Simulation summary

With r²SCAN+rVV10, we obtain for a C atom (bonded to H, 2 C and Hf; C-C 1.43 to 1.46 Å, C-Hf 2.38 Å) of intact adsorbed Hf(MeCp)2Me(OMe) on bare Ru(0001) surface (coverage 0.63 per nm²) (remark: partly dissociated, with a bond stretched by over 18%; at best metastable, as a reacted form is lower) a length of the C–H bond of 1.09 Å and a vertical position with respect to the top non-H surface atom prior to adsorption of 3.8 Å.

Calculations on a C atom (in C2H6In; bonded to 3 H and In; one of 2 alike) of the adsorbed product of the step O-H* + InMe3 → O-InMe2* + CH4 on hydroxylated monoclinic ZrO2(-111) slab carrying 2.3 terminal OH groups, 2.3 bridging OH groups and 2.3 H2O molecules per square nanometer of surface (coverage 0.75 per nm²) with r²SCAN+rVV10 (remark: the product may have lower forms) yield a length of the C–H bond of 1.09 Å, a length of the C–In bond of 2.15 Å and a vertical position with respect to the top non-H surface atom prior to adsorption of 2.5 Å.

Calculations on a C atom (in C6H14O2Ti; bonded to H, O and 2 C; C-O 1.42 Å, C-C 1.52 Å) of the adsorbed product of the step O-H* + O-Ti(OiPr)3* → (O)2Ti(OiPr)2* + iPrOH (earlier: Ti(OiPr)4 binds at O-H and loses OiPr as iPrOH) on (-111)-oriented monoclinic HfO2 after surface hydroxylation (2.3 × 10¹⁴ terminal and 2.3 × 10¹⁴ bridging OH groups/cm²) (coverage 0.76 per nm²) with r²SCAN+rVV10 (remark: the product may have lower forms) yield a length of the C–H bond of 1.10 Å and a vertical position with respect to the top non-H surface atom prior to adsorption of 2.9 Å.

With r²SCAN+rVV10, we obtain for a C atom (bonded to 3 H and Si; one of 3 alike) of intact adsorbed SiHMe3 on clean anatase TiO2(101) (coverage 0.86 per nm²) a length of the C–H bond of 1.09 Å, a length of the C–Si bond of 1.86 Å and a vertical position with respect to the top non-H surface atom prior to adsorption of 3.4 Å.

With r²SCAN+rVV10, we obtain for a C atom (in C8H17Cu2N2; bonded to 3 H and C; C-C 1.51 Å) of the adsorbed product of the step O-H* + [Cu(iPr-amd)]2 → O-Cu2(iPr-amd)* + HiPr-amd (iPr-amd = N,N'-diisopropylacetamidinato) on hydroxylated α-Al2O3(0001) termination with 15.3 μ-OH/nm² (coverage 0.73 per nm²) (remark: the product may have lower forms) a length of the C–H bond of 1.09 Å and a vertical position with respect to the top non-H surface atom prior to adsorption of 5.5 Å.

With r²SCAN+rVV10, we obtain for a C atom (bonded to H and 2 C, and to Cu of the surface; one of 2 alike) of intact adsorbed ScCp3 on bare Cu(111) surface (coverage 1.14 per nm²) (remark: partly dissociated, with a bond stretched by over 18%) a length of the C–H bond of 1.08 Å, a shortest C–C bond length of 1.41 Å, a largest bond length d(C–C) of 1.43 Å, a distance from adsorbate C to the bonded surface Cu atom of 2.25 Å and a vertical position with respect to the top non-H surface atom prior to adsorption of 2.3 Å.

With r²SCAN, we obtain for a H–C defect pair (H_i–C_i) in diamond (C) (charge 0, Cs symmetry) a d(C–H) at the defect of 1.011 Å and a total spin magnetic moment of 1 μ_B.

With r²SCAN+rVV10, we obtain for a C atom (in C9H17HfN2; bonded to H, 2 C and Hf; one of 5 alike) of reacted HfCp(NMe2)3 (split into C9H17HfN2 (on Al and N) and C2H6N (on Al)) on bare AlN(10-10) (coverage 0.59 per nm²) (remark: other products may be lower) a length of the C–H bond of 1.08 Å, a C–C bond length of 1.42 Å, a length of the C–Hf bond of 2.46 Å and a vertical position with respect to the top non-H surface atom prior to adsorption of 3.0 Å.

With r²SCAN+rVV10, we obtain for a C atom (in C4H12NSi; bonded to 2 H, N and C; one of 2 alike) of the adsorbed product of the step SiH2(NEt2)2 → SiH2(NEt2)* + NEt2* on clean TiN(100) slab (coverage 0.86 per nm²) (remark: the program warned about the relaxation's electronic state; the product may have lower forms) a length of the C–H bond of 1.09 Å, a length of the C–N bond of 1.48 Å, a C–C bond length of 1.52 Å and a vertical position with respect to the top non-H surface atom prior to adsorption of 3.2 Å.

With r²SCAN+rVV10, we obtain for a C atom (in C6H16NSi; bonded to 3 H and C; C-C 1.53 Å) of reacted SiH3(NiPr2) (split into C6H16NSi (on Ga and N) and H (on Ga)) on bare GaN(10-10) (coverage 1.01 per nm²) (remark: other products may be lower) a length of the C–H bond of 1.09 Å and a vertical position with respect to the top non-H surface atom prior to adsorption of 2.7 Å.

With r²SCAN+rVV10, we obtain for a surface C atom (bonded to H and 3 Si; level with the adsorbate-free surface's top heavy atom) beside reacted HF (split into F (on Si) and H (on C)) on bare 4H-polytype SiC(11-20) (coverage 0.93 per nm²) (remark: other products may be lower) a length of the C–H bond of 1.10 Å, a smallest bond length d(C–Si) of 1.83 Å and a longest C–Si bond length of 1.91 Å.

With r²SCAN+rVV10, we obtain for a C atom (in CH3Si; bonded to 3 H and Si) of reacted SiMeCl3 (split into CH3Si (on Mo) and 3 × Cl (on Mo)) on bare Mo(110) surface (coverage 0.89 per nm²) (remark: other products may be lower) a length of the C–H bond of 1.09 Å, a length of the C–Si bond of 1.88 Å and a vertical position with respect to the top non-H surface atom prior to adsorption of 3.7 Å.